Computed values

We ran DFT (r2SCAN) on the Ba-Pt-In compound BaPtIn4 in Pmma and found that its principal component of the electric field gradient at the platinum site is 4.66 ×10²¹ V/m² and its electric field gradient asymmetry η at the platinum nucleus is 0.78.